First-principles data

G0W0 from r2SCAN predicts that Sr2CaAs4 (Fdd2) (start: r²SCAN) has a lowest direct r2SCAN+G0W0 bandgap of 1.56 eV and a G₀W₀/r²SCAN gap difference E_g(direct) − E_g(fundamental) of 0.25 eV.

G0W0 from r2SCAN predicts that lithium magnesium phosphate (Pnma) has a lowest direct r2SCAN+G0W0 bandgap of 9.41 eV and a G₀W₀/r²SCAN gap difference E_g(direct) − E_g(fundamental) of 0.00 eV.